Simulation summary

| Crystal | Space group | System | Theory | Remark | Result |
|---|---|---|---|---|---|
| TaN | P6̄m2 | freestanding 2.94 nm (112̄0) film, 20 atomic layers thick, [0001] transport at 300 K, states projected onto atom-centered spheres | r2SCAN meta-GGA | magnetic here, unlike the bulk, perhaps spuriously | G_layer/G_total (ballistic, layer 7 from the top, Ta/N) 0.8 %; G_layer/G_total (ballistic, layer 8 from the top, Ta/N) 0.8 %; G_layer/G_total (ballistic, layer 9 from the top, Ta/N) 0.6 %; G_layer/G_total (ballistic, layer 10 from the top, Ta/N) 0.6 % |
| cubic zinc-blende BeO with 8.33% of the cations substituted by Mg | - | fully relaxed Be₄₄Mg₄O₄₈ supercell, one special quasi-random structure | HSE06 on r2SCAN+rVV10 geometries | this method missed its lab check | computed band gap (counting any defect levels) 8.51 eV |
| amorphous Ga-Zn oxide (Ga:Zn = 5:1) | - | Ga atom (bonded to 5 O; 3.31 Å from the defect) at interstitial H (charge +1; as a hydroxyl; nearest metals Ga at 2.3 Å, Zn at 2.4 Å, Zn at 2.8 Å, Ga at 3.0 Å and Ga at 3.3 Å) | r2SCAN meta-GGA | such values missed their lab check; a learned potential made the glass | ⁷¹Ga quadrupolar coupling constant C_Q 19.8 MHz; electric field gradient asymmetry parameter 0.74 |
| gaseous Rh(hfac)(CO)2 | - | name: dicarbonyl(hexafluoroacetylacetonato)rhodium | binary-encounter-Bethe (BEB) theory on G0W0 levels//ωB97X-D3(BJ) | not checked against measurements | total cross section for ionization by electron impact at 10 eV 0.142 Å²; total cross section for ionization by electron impact at 12 eV 0.940 Å²; total cross section for ionization by electron impact at 15 eV 2.48 Å²; total cross section for ionization by electron impact at 20 eV 6.74 Å²; total cross section for ionization by electron impact at 30 eV 15.6 Å²; total cross section for ionization by electron impact at 50 eV 24.7 Å² |
| wz-GaN:Sr,Ge with 8.33% Sr and 8.33% Ge as percentages of all cation sites | - | stress-free, single Ga₄₀Sr₄Ge₄N₄₈ special quasirandom structure, lowest-barrier path found without constraints for polarization reversal in 48 formula units | r2SCAN+rVV10 | - | volume per cation site at the transition state 24.33 Å^3; c/a (TS) 1.642; computed band gap (at the transition state) 1.45 eV |
| an O vacancy with 2 N in place of 2 O beside it near the interface of amorphous HfO2 on amorphous In2O3 | - | 5.4 Å into the amorphous HfO2 from interface 1 | r2SCAN meta-GGA | one site in one model; one charge is only metastable; involves a charge at which two N have bonded as N2 or its anion; the defect moves or rebonds away from this site; includes a wider rearrangement of the stack; an unsure charge correction; the same calculation in HSE06 missed its lab check | ε(+6/+5) − E_VBM, a-In₂O₃ 1.69 eV; ε(+6/+4) − E_VBM, a-In₂O₃ 1.47 eV; ε(+5/+4) − E_VBM, a-In₂O₃ 1.25 eV |
| alpha-Al2O3 | R-3c | Zr on Al's site next to Zr on Al's site, charge +1, spin 1/2, about D3 symmetry, nucleus: O with 4 Al at 1.84 to 1.97 Å, 4.32 Å from the atom with the most spin, mean of 6 alike | HSE06 hybrid DFT | - | ¹⁷O A-tensor eigenvalue of smallest magnitude -0.74 MHz; ¹⁷O principal hyperfine coupling constant (middle by magnitude) -0.77 MHz; principal component of A(¹⁷O) with the largest absolute value -1.26 MHz; A_iso^core(¹⁷O) 0.06 MHz |
| transition state of the gas-phase oxidative addition Ir(hfac)(CO)2 + SiH4 → IrH(SiH3)(hfac)(CO)2 | - | singlet path; hfac: hexafluoroacetylacetonate | ωB97X-D3(BJ) | - | Si···H separation in the bond undergoing cleavage 1.58 Å; Mayer bond order (MBO) of the Si–H bond being broken 0.72; forming Ir–Si bond length 2.64 Å; Mayer's bond order for the nascent iridium-silicon bond 0.40; forming Ir–H bond length 1.90 Å; Mayer's bond order for the nascent iridium-hydrogen bond 0.22 |
| aq. ClO⁻ oxidation of SiH(OH)₂-SiH₃ (Si-Si bond, Si cluster model) | - | extra explicit H2O: 3, etchant: 1 mol/L, reaction type: multistep oxidation | r2SCAN-D4/SMD//B3LYP-D4 | this method missed its lab check; only the oxidant's O transfer was searched, and its Cl transfer may be much faster | largest free energy barrier at 25 °C measured from the reactants or any preceding minimum 30.3 kJ mol⁻¹; per-bond log10 TST rate (rate in s⁻¹) for 1 M etchant at T = 25 °C 7.5 |
| diamond(111), with one H on each top C atom, after adsorbing 2.3 O per nm² | - | simulation cell with a 0.88 nm² cross-section parallel to the surface | RPBE//r2SCAN+rVV10 | r2SCAN+rVV10 missed its lab check on level shifts | shift of the vacuum level from the unmodified surface, relative to the potential deep in the slab 0.27 eV |
| O vacancy near the interface of a-Al₂O₃ on ML MoS₂ | - | z = 3.8 Å into a-Al₂O₃ (z = 0 at interface 2), bonding neighbors: 3 Al | TASK | one site in one model; shallow levels aren't counted; a nearby site is lower; a lower state of another sort isn't counted; a lower structure may be missing | charge state stable throughout the bandgap of single-layer MoS₂ 2 e |
| amorphous Ga₂O₃ (a-Ga₂O₃) | - | Ga atom (bonded to 5 O; to 4 O without the defect; 3.53 Å from the defect) at interstitial H (charge -1; as H on metal; nearest metals Ga at 1.5 Å, Ga at 2.4 Å, Ga at 3.1 Å, Ga at 3.2 Å and Ga at 3.3 Å) | r2SCAN meta-GGA | such values missed their lab check; a learned potential made the glass; usually not the lowest form at this charge | ⁷¹Ga quadrupolar coupling constant C_Q -14.4 MHz; electric field gradient asymmetry parameter 0.49 |
| loss of H⁺ and H₂O from [Ag(C₂H₈N₂)(H₂O)₂]⁺ to give [Ag(C₂H₈N₂)(OH)] in water | - | ligand, in any protonation state: ethylenediamine | ωB97M-V/SMD//B3LYP-D4 with 12 explicit outer waters plus a DLPNO-CCSD(T) correction found without them | the same calculation in ωB97M-V/SMD missed its lab check; the method's mean absolute error on like measurements is 1.9 log units | −log K_a at 25 °C 9.7 |
| redox pair [WOF₃(OH)(H₂O)]⁻ (oxidized form) / [WF₃(OH)₃]²⁻ (reduced form) in aqueous solution | - | - | PBE0-D3(BJ)/SMD//B3LYP-D4 with 12 explicit outer waters | the method's mean absolute error on like measurements is 0.19 V | E° vs SHE -1.20 V |
| Al-site Ru at the Σ11 (113) symmetric grain boundary ([11̄0] tilt axis) of L12-type Al₃Sc | - | A = 1.11 nm² per solute | r2SCAN meta-GGA | not checked against measurements | E_seg at the most stable segregation site, relative to a substitutional site in bulk Al₃Sc (negative if bound) 0.08 eV |
| In-Ga-Zn oxide (amorphous, 2:2:1 metal atomic ratio) | - | metal atom (of those within 4 Å) whose 1s level changes most at interstitial H (charge +1) | HSE06 ΔSCF on r2SCAN geometries | not checked against measurements; a learned potential made the glass; some sites include a lasting rearrangement of the glass | 1σ of the Zn 2p CLS (N = 11 sites with Zn as that atom) 0.31 eV |
| the reaction SiH3N(CH3)2* → N(CH3)2* + SiH3* on Si-terminated C54-TiSi2(111) precovered with 4.4 CH3CH(CH3)O per nm² | - | 1.36 nm² cell | harmonic transition-state theory on optB88-vdW//rev-vdW-DF2 | the same calculation in rev-vdW-DF2 missed its lab check on clean surfaces' barriers; the surface itself rearranges; the layer rearranges into a lower form than its reference; an adsorbed state may be short-lived; it may split as it lands; the layer has a lower arrangement that the search missed; counts from the reactant's rearranged layer; the top may be too high, as its layer is in a higher form than the reactant's; the search may have missed a lower arrangement of the layer; may be too fast, as any rise to the separated fragments isn't counted | log10(k_1/s⁻¹), forward step, T = 200 °C -23.0; log10(k_1/s⁻¹), forward step, T = 300 °C -17.3; log10(k_1/s⁻¹), forward step, T = 400 °C -13.3 |
| a-InGaZnO₄ with 6.9 surface OH sites per nm² | - | band of the O-H stretch of weakly hydrogen-bonded OH bonded to Ga (one mode per cell) at the reacting site before the step O-H* + WF6 → O-WF5* + HF, cell covering 1.2 square nanometres | rev-vdW-DF2 | not checked against measurements; one small patch, and a learned potential made the glass | surface-normal component of the infrared intensity per cell 6.0 km/mol |
| grain-boundary diffusion of Ti in the fcc Rh Σ5 (001) twist boundary | - | - | RPBE | the same calculation in r2SCAN missed its lab check | activation energy for diffusion along [310] (including any defect formation energy) 1.77 eV; activation energy for diffusion along [1̄30] (including any defect formation energy) 1.79 eV |
| Hf(NEtMe)4 adsorbed on bare TiN(111), ending in Ti | - | coverage 0.68 per nm², intact | r2SCAN+rVV10 | the slab's magnetism is unchecked; the slab's magnetism is probably much exaggerated; at best metastable, as a reacted form is lower in r2SCAN+rVV10 | distortion energy of the surface on adsorption 0.16 eV; deformation energy of the adsorbate 2.13 eV; adsorbate-slab interaction energy, excluding deformation energies -5.35 eV; dispersion component of the adsorption energy from the nonlocal correlation functional -1.43 eV |
| H at an O vacancy site in amorphous In Y oxide with In and Y in the atomic ratio 5:1 | - | average over sites | r2SCAN + transition-state theory | a learned potential made the glass; not checked against measurements; in r2SCAN it would probably ionise first at some sites | log10 of the hop rate (s⁻¹) for the lowest-barrier H jump between metal atoms, charge state +1, 100 °C -4.8; log10 of the hop rate (s⁻¹) for the lowest-barrier H jump between metal atoms, charge state +1, 250 °C 0.4; log10 of the hop rate (s⁻¹) for the lowest-barrier H jump between metal atoms, charge state +1, 400 °C 3.3 |
| the reaction NH3* + I* → NH2* + HI* on Mo(111) | - | - | r2SCAN+rVV10//rev-vdW-DF2 | not checked against measurements | reaction energy relative to isolated adsorbed species, without coadsorbate interactions 1.87 eV |
| monoclinic ZrO2 | P21/c | Si on Zr's site next to a vacancy of O, charge +2, at a 4-fold site of O and a 3-fold site of O, C1 symmetry, local vibrational mode: the 2nd highest of 2 | PBEsol at r2SCAN's lattice | its lab check passed, but had no case like this; may lie within the host's longitudinal optical band | harmonic frequency 803 1/cm |
| amorphous As2Se3 | - | reaction As-Se + NH3 → As-NH2 + H-Se of one molecule with one As-Se bond, at one 2.46 Å bond picked for a low transition state, with the attacked As bonded to 3 Se, and the leaving Se to 2 As at an angle of 91° to the bond, at the transition state | r2SCAN+rVV10 | a learned potential made the glass | imaginary frequency (rest of the glass fixed) 309 1/cm; As···Se separation of the attacked centre and the leaving atom 3.45 Å; As···N separation of the attacked centre and the guest molecule's N 1.91 Å; N(molecule)–H(transferred) distance 1.63 Å; separation between the departing selenium and the hydrogen being transferred 1.58 Å |
| 4H-SiC | - | complex formed by a C antisite on the Si site and a Sc dopant on a Si site, 4H polytype, charge 0, spin 1/2, on the hexagonal site of Si and the quasi-cubic site of Si, about Cs symmetry, nucleus: C with 1 C at 1.41 Å, 2 Si at 1.91 Å and 1 Sc at 2.23 Å, 3.31 Å from the atom with the most spin | PBEsol on HSE06 geometries | - | isotropic HFCC for ¹³C 4.48 MHz; ¹³C anisotropic hyperfine parameter b (A∥ = a + 2b) 5.05 MHz; N↑ − N↓ in the atom's Voronoi cell 0.047 electrons |
| GaAs | - | Au dopant on a Ga site, charge 0, spin 1, about C3v symmetry, nucleus: As with 4 Ga at 2.45 Å, 6.26 Å from the atom with the most spin, mean of 3 alike | HSE06 hybrid DFT | the ground state is unsure; sensitive to the k-mesh; the isotropic part lacks core polarization; in a test radical the isotropic part was over 25% off the all-electron value | isotropic hyperfine coupling to arsenic-75 6.06 MHz; ⁷⁵As anisotropic HFCC (A∥ − A_iso)/2 4.33 MHz |
| TiAl₃ | I4/mmm | vacancy-mediated migration of Ru, begun from Ru on an Al site and an Al vacancy, lowest pair configuration with Ru relocated to an Ti site | optB86b-vdW on r2SCAN geometries | not checked against measurements; an upper bound; activation energies built on it missed their lab check | activation energy for migration within the (001) plane 1.48 eV; upper limit on the migration energy for diffusion in all three dimensions 2.06 eV; E_saddle,max (solute hops) − E_min (solute–vacancy pair) 1.43 eV |
| a bilayer of ZrSSe (Se-Zr-S from the bottom) on SnS2 in AbC AbC stacking | - | sites lettered from the bottom, anions in capitals, strained to a common lattice | optB86b-vdW | not checked against measurements | computed band gap 0.48 eV |
| pre-reaction complex of the gas-phase ligand exchange Hf(CH₃)₃I + Al(CH₃)₃ → Hf(CH₃)₄ + Al(CH₃)₂I | - | singlet spin state | ωB97X-D3(BJ) | - | S_rel (298 K, 1 bar, separated reactants as zero) -207.7 J/(mol K); r_Hf–Al (extra reactant–reactant bond) 2.66 Å; Mayer bond order (MBO) of the additional Hf–Al bond linking the reactants 0.29; r_Hf–C (extra reactant–reactant bond) 2.61 Å; Mayer bond order (MBO) of the additional Hf–C bond linking the reactants 0.39; r_C–Al (extra reactant–reactant bond) 2.04 Å |
| clean ZrN(100) | - | ordered monolayer of the thiol C12H26S (R-SH → RS* + ½ H2, R = dodecyl), Γ = 3.82 molecules nm⁻², 2/cell | rev-vdW-DF2 | this kind of calculation missed its lab check | adlayer thickness from the outermost atom of the uncoated surface to that of the adsorbates, disregarding hydrogen 12.2 Å |
| ordered AlSb₀.₇₅As₀.₂₅ | P4̄3m | Sc dopant on an Al site, chemically ordered alloy | r2SCAN+rVV10 with HSE06 band edges | - | only thermodynamically stable charge state 0.00 e |
| the reaction WF6(g) + 3/2 CH3OH(g) → W(s) + 3/2 CO(g) + 6 HF(g) | - | - | RPBE//rev-vdW-DF2 | this method missed its lab check, putting depositions too far uphill | ΔE_elec of reaction 4.63 eV; thermodynamic driving force as ΔG of reaction at 200 °C, each gas at 1 bar 0.98 eV; thermodynamic driving force as ΔG of reaction at 300 °C, each gas at 1 bar 0.29 eV; thermodynamic driving force as ΔG of reaction at 400 °C, each gas at 1 bar -0.41 eV |